According to DFT (r2SCAN), trigonal Ba3PaZr2O9 (barium protactinium zirconium oxide) [P-3m1] has an atomic volume of 15.9 Å3/atom. At the r²SCAN+rVV10 level, triclinic C21H15NS [P-1] shows a S 3p orbital occupancy per atom of 3.8 and a normalized first moment of the occupied S 3p projected density of states about the VBM of -3.78 eV. At the r²SCAN+rVV10 level, tetragonal K3Sn2Br7 (potassium tin bromide) [I4/mmm] shows an energy above the convex hull of 92 meV per atom, an E_coh of 3.00 eV atom⁻¹, a density of 3.31 g/cm3 and a spin-orbit-corrected formation energy per atom of -1.324 eV atom⁻¹. According to r²SCAN + SOC, monoclinic ordered Rb0.375K0.5Li0.125Cl [C2/m] has a hole-band spin splitting of 0.00 meV, a valence-band spin-splitting strength α_v of 0.00 eV Å, a SOC-induced conduction-band spin splitting of 0.00 meV and a coefficient α of the linear-in-k spin splitting in the conduction band of 0.00 eV Å.